| formula | case | method | remark | result |
|---|---|---|---|---|
| 4H-silicon carbide | Al incorporated on the C sublattice, C_k site, net magnetic moment 2 μB when the charge is +3 and 1 μB when it is +2 | DFT-HSE06 | the spin is unsure; the same atoms are lower as another defect | configuration coordinate displacement ΔQ for the +3/+2 transition 1.16 amu^½ Å; maximum displacement of any atom between the q = +3 and q = +2 geometries 0.15 Å |
| perovskite superlattice with BaTiO₃ and BaZrO₃ layered parallel to the (111) plane | 2 and 2 cation planes in turn, stress-free, space group Cm, pseudocubic axes a ≤ b ≤ c | r2SCAN+rVV10 | not checked against measurements; functionals disagree on whether it's polar | average polar displacement of Ti along a 0.033 Å; average polar displacement of Ti along b 0.033 Å; average polar displacement of Ti along c 0.061 Å |
| transition state 2 in the cleavage of the Si-Si bond of Si(SiH₃)F₂-SiH₃, a cluster model of Si, by H2O in aqueous solution | 4 further explicit waters, in pure water, associative path; at this point: Si-Si breaks and H transfer | B3LYP-D4/C-PCM | - | Si-Si bond distance (bond to the leaving group) 3.422 Å; imaginary frequency (absolute value) 74 cm^-1 |
| In-Ga-Zn oxide (amorphous, 1:3:6 metal atomic ratio) | O atom (bonded to 2 In and 2 Zn; 3.79 Å from the defect) at an O vacancy (charge +2; the missing O was bonded to 2 Ga and 1 Zn; nearest metals Ga at 1.8 Å, Zn at 1.9 Å, Ga at 2.7 Å, In at 3.1 Å and Zn at 3.1 Å) | DFT-r2SCAN | such values missed their lab check; a learned potential made the glass | ¹⁷O quadrupolar coupling constant C_Q 3.30 MHz; electric field gradient asymmetry parameter 0.56 |
| gaseous Cr(CO)5(SMe2)⁺ | doublet, cation of: pentacarbonyl(dimethyl sulfide)chromium | ωB97X-D3(BJ) | - | largest C–Cr–S bond angle 180 ° |
| a shorted capacitor of polar (Pca21) Hf0.5Zr0.5O2 (001) between ZrN(110) electrodes | 8 cation planes thick, ordered alloy, rock-salt ZrN strained to fit the film, abrupt single-domain model, polarization counted from cubic fluorite | TASK on r2SCAN+rVV10 geometries | not checked against measurements; the electrode is strained by up to 6.4%; an electrode reconstructed | Ez in the film (+z along the out-of-plane polarization) -1.6 MV/cm |
| bare TiN(100) surface | ordered monolayer of the thiol C12H23F3S (R-SH → RS* + ½ H2, R = 12,12,12-trifluorododecyl), coverage 3.2 molecules nm⁻², 2 per surface cell | rev-vdW-DF2 | this kind of calculation missed its lab check | monolayer thickness (top atom of the uncoated surface to top atom of the molecules, excluding H) 12.1 Å |
| oxidative attack of H₂O₂ on the Si–Si bond of SiH(SiH₃)₂–SiH₃ (a cluster representing silicon) in water | 6 additional explicit water molecules, 1 M etchant, stepwise oxidation | PBE0-D3(BJ)/SMD//B3LYP-D4 | this method missed its lab check; the change with temperature is unreliable | log₁₀(k_TST/s⁻¹) per bond (80 °C, [etchant] = 1 M) -4.6 |